Simulation summary

Crystal	System	Method	Remark	Result
clean (100) surface of TiN	Cl atom (bonded to Ti of the surface; one of 2 alike) of reacted SOCl2 (split into OS (on Ti) and 2 × Cl (on Ti)), adsorbed at an areal density of 0.86/nm²	r2SCAN+rVV10	other products may be lower	bond length Cl-Ti (to the surface) 2.29 Å; height above the adsorbate-free surface's top heavy atom 2.4 Å
clean Pt(111)	Cl atom (in Cl2Ti; bonded to Ti; one of 2 alike) of the adsorbed product of the step TiCl3* → TiCl2* + Cl* (earlier: TiCl4 dissociates at its bond to Cl), adsorbed at an areal density of 0.94/nm²	r2SCAN+rVV10	the program warned about the relaxation's electronic state; the product may have lower forms	bond length Cl-Ti 2.22 Å; height above the adsorbate-free surface's top heavy atom 3.2 Å